DFT results

| Compound | Space group | Case | Theory | Result | measured |
|---|---|---|---|---|---|
| Sn2SSe | Pmc21 | sheet, 4 layers | GLLB-SC | calculated minimum direct energy gap 1.623 eV | - |
| Al6PAs5 | C2 | (100) surface, 12.0 Å film | HSE | calculated minimum direct energy gap 1.729 eV | - |
| rhombohedral NaLuPo₂ | #166 | (11-20) surface, d_slab = 4.4 Å | HSE | calculated minimum direct energy gap 2.400 eV | - |
| cubic IrPTe | #198 | (001) surface, d_slab = 12.0 Å | HISS | calculated minimum direct energy gap 1.099 eV | - |
| trigonal Sr₂CN₂F₂ | #164 | (11-20) surface, d_slab = 6.0 Å | r²SCAN+D4 | calculated minimum direct energy gap 3.066 eV | - |
| FrScSe2 | P63/mmc | (11-20) surface, 10.0 Å film | GGA-PBEsol | calculated minimum direct energy gap 1.357 eV | - |
| monoclinic ZrSnPtS₆ | #8 | - | HSE | calculated minimum direct energy gap 2.200 eV; hole effective mass (harmonic mean over directions) 0.817 m₀ | - |
| tetragonal Ti₂Pd₂GaBi | #122 | - | optB86b-vdW | calculated minimum direct energy gap 0.463 eV | - |
| orthorhombic CsKC₂ | #62 | (010) surface, d_slab = 11.7 Å | HISS | calculated minimum direct energy gap 3.883 eV | - |
| rhombohedral RbLaS₂ | #166 | (11-20) surface, d_slab = 4.3 Å | HSE | calculated minimum direct energy gap 3.785 eV | - |
| orthorhombic ScIn₃AlN₅ | #44 | (100) surface, d_slab = 3.4 Å | HSE | calculated minimum direct energy gap 2.024 eV | - |
| Al2Se3 | Imm2 | (110) surface, 10.9 Å film | HSE03 | calculated minimum direct energy gap 2.847 eV | bulk Al2Se3 (defect wurtzite, P63mc): band gap 3.1 eV (300 K) |
| tetragonal PbB₂Se₄ | #97 | (100) surface, d_slab = 3.7 Å | HSE | calculated minimum direct energy gap 1.423 eV | - |
| CsRbCaCl4 | - | (100) film, about 8 Å thick, with Sr for the outermost Ca | HSEsol | calculated minimum direct energy gap 5.766 eV | - |
| cubic LiTaCoAl | #216 | - | HSE | calculated minimum direct energy gap 1.889 eV; hole effective mass (harmonic mean over directions) 0.423 m₀ | - |
| trigonal RbPtO₆I | #149 | (11-20) surface, d_slab = 7.8 Å | HSE | calculated minimum direct energy gap 2.152 eV | - |
| TaAsO5 | - | (100) film, about 10 Å thick (on the ordered crystal's own axes), with Se for the outermost O | sX-LDA | calculated minimum direct energy gap 1.276 eV | - |
| trigonal Al₄P₂AsSb | #156 | (11-20) surface, d_slab = 6.0 Å | GGA-PBEsol | calculated minimum direct energy gap 0.644 eV | - |
| trigonal Ca₂Au₂AsSb | #156 | (11-20) surface, d_slab = 9.0 Å | HSE | calculated minimum direct energy gap 1.692 eV | - |
| monoclinic LiVF₆ | #12 | - | LDA | calculated minimum direct energy gap 3.112 eV | - |
| MgCdS2 | Pna21 | (010) surface, 8.1 Å film | HSE12 | calculated minimum direct energy gap 3.966 eV | - |
| orthorhombic lithium metasilicate | #36 | - | PBE0@PBE | calculated minimum direct energy gap 8.299 eV | - |
| monoclinic aluminum telluride | #9 | (010) surface, d_slab = 19.0 Å | HSE | calculated minimum direct energy gap 2.045 eV | bulk Al2Te3 (wurtzite, P63mc): optical gap 2.2 eV (300 K) |
| monoclinic AsSBr | #11 | - | HSE06+D3 | calculated minimum direct energy gap 1.956 eV | - |